## LaIrCuGa5 (Imm2)
r²SCAN results
optical reflectivity R at 450 nm: 54 %
optical reflectivity R at 550 nm: 56 %
optical reflectivity R at 633 nm: 57 %
optical reflectivity R at 650 nm: 57 %

## hexagonal AgMg$_{2}$ (P$\bar{6}$2m, hexagonal)
r²SCAN results
perceptual lightness L*: 92
redness (a*): -2
CIELAB b* (+ yellow, − blue): -2
metric chroma C*$_{ab}$: 3

## monoclinic indium sulfide (P2$_{1}$/m, monoclinic)
r²SCAN results
elastic stiffness C11: 57.0 GPa
elastic stiffness C12: 23.9 GPa
elastic stiffness C13: 7.4 GPa
elastic stiffness C22: 84.4 GPa
elastic stiffness C23: 15.4 GPa
elastic stiffness C33: 59.2 GPa

## monoclinic RhCa$_{2}$Si$_{2}$ (C2/m, monoclinic)
r²SCAN results
perceptual lightness L*: 73
redness (a*): 0.00
CIELAB b* (+ yellow, − blue): 1
metric chroma C*$_{ab}$: 1

## tetragonal Sn$_{4}$Co (I4$_{1}$/acd, tetragonal)
r²SCAN results
calculated band gap E$_{g}$: 0.0 eV

## Ba3Ag3In8 (Immm)
r²SCAN results
wavelength of the dip in R(λ): 550 nm
minimum reflectance of the dip: 57 %

## tetragonal AlIr$_{2}$TaY (I$\bar{4}$m2, tetragonal)
r²SCAN results
ħω_p: 3.41 eV
rms band velocity at the Fermi level: 2.80 ×10⁵ m/s
ρ·λ: 13.8 ×10⁻¹⁶ Ω m²
minimum unscreened plasma frequency: 2.86 eV
maximum plasma frequency: 3.65 eV
product of resistivity and electron mean free path along the most favourable axis: 12.2 ×10⁻¹⁶ Ω m²

## monoclinic ZnHgCuF$_{6}$ (C2/c, monoclinic)
r2SCAN+U results
mean net atomic charge of Cu from Bader analysis: 1.44 e
mean net atomic charge of Hg from Bader analysis: 1.38 e
mean net atomic charge of Zn from Bader analysis: 1.52 e
mean net atomic charge of F from Bader analysis: -0.72 e

## cubic InPtRhMg (F$\bar{4}$3m, cubic)
r²SCAN results
partial DOS of Rh 4d states at E$_{F}$ per eV and Rh atom: 1.17
partial DOS of Pt 5d states at E$_{F}$ per eV and Pt atom: 0.46
partial DOS of In 5s states at E$_{F}$ per eV and In atom: 0.040
partial DOS of In 5p states at E$_{F}$ per eV and In atom: 0.46

## Ti5NbAl4 (P4/mmm)
r²SCAN results
volume per atom: 16 Å3/atom

## triclinic WCeBa$_{2}$O$_{6}$ (P$\bar{1}$, triclinic)
r2SCAN+U results
conduction-band density-of-states effective mass: 1.9 m_0
N$_{c}$ at 300 K: 6.4e+19 cm^-3
CB1–CB2 separation within the CBM spin channel: 0.10 eV
DOS effective mass m*$_{DOS}$ (holes): 38 m_0
N$_{V}$ (300 K): 5.8e+21 cm^-3
E(VB) − E(VB−1) in the spin channel of the valence-band maximum: 0.74 eV

## MnO2 (Fd-3m)
r2SCAN+U results
B/G ratio: 1.49
compressional wave velocity: 6.96 km s⁻¹
transverse wave speed c$_{T}$: 4.15 km s⁻¹
average acoustic velocity: 4.59 km s⁻¹
Debye temperature: 616 K
minimum phonon thermal conductivity: 1.7 W/mK